Calculated properties

Formula, Symmetry, Theory, Result
tetragonal Mn4YLa3Si4, "P4mm, tetragonal", PBE, formation energy from the elements -0.5 eV/atom
orthorhombic Ta2MnRbO7, "Pmc21, orthorhombic", PBE+U, highest spin magnetic moment among all atomic sites 4.080 Bohr magnetons
Al3SbAs2, P3m1, PET-OMAD-S+D3(BJ) (machine-learned potential), cell volume per atom 24 A^3/atom
NbAgSi2, P4/nmm, PET-OMAD-S (machine-learned potential), formation energy from the elements -0.3 eV/atom